Hf2Si in I4/mcm, +1% [110] uniaxial strain by TM => volume 18.3 Å³ per atom
AlBN2 in Cm, at 3 GPa by PBEsol on HSE06 bands + SOC => electron mobility at 300 K (mean over directions) 144.4 cm²/(V s)
SiH3Br in Cmc2_1, at a pressure of 2 GPa by HSE06+D3 => volume 15.1 Å³ per atom
Au3Ag4 in Immm, +3.6% uniaxial strain along [010] by HSEsol => density of states within about 0.2 eV of the Fermi level 0.206 states/eV per atom, energy relative to the unstrained cell 4.194 meV/atom, uniaxial stress, positive in tension 2.360 GPa
In4AlN2Sb3 in R3m by MS1 => formation energy 0.19 eV per atom
Ru5NiTi in P4/mmm by AM05 => density of states within about 0.2 eV of the Fermi level 1.285 states/eV per atom
Cd3SSeTe in P3m1 by HLE17 => density of states within about 0.2 eV of the Fermi level 0.148 states/eV per atom
Mg2BrI3 in Pm, +1.5% [010] uniaxial strain by HSE06+D3 => calculated smallest direct gap 4.519 eV, energy relative to the unstrained cell 0.965 meV/atom, uniaxial stress, positive in tension 0.613 GPa
MoNbHf in Imma by HSEsol => calculated band gap 0.00 eV
Ag4Br2I5Cl in Cm by rVV10 => formation energy -0.49 eV per atom
Ca2AuAg in P4/mmm by BLYP => volume 25.8 Å³ per atom
AuInS2 in R-3m by PBEsol => elastic constant C33 248.3 GPa, elastic constant C44 5.55 GPa, Poisson's ratio (Hill average) 0.398, longitudinal speed of sound in a polycrystal 3.595 km/s, transverse speed of sound in a polycrystal 1.482 km/s, elastic Debye temperature 174.4 K
Cu8PtNi in P4/m by HSE06 => density of states within about 0.4 eV of the Fermi level 0.284 states/eV per atom, energy of mixing from PtCu4 and NiCu4 in the I4/m structure 3.376 meV/atom
Rh2CaMgGe2 in P4mm by r2SCAN => resistivity times mean free path, ρλ (along c) 20.32 10⁻¹⁶ Ω m²
TaRbO3 in R-3 by HSE06 => calculated smallest direct gap 6.067 eV
PdAl2 in Fm-3m by LDA => volume 16.6 Å³ per atom